Simulation summary

Calculations on Sr-site La (LaSr) in Ag₂SrS₂ (space group Fddd) (1 in 6) with LDA (remark: doubtful: it includes the strain energy of another functional's geometry) yield a ΔE_sub of 0.05 eV.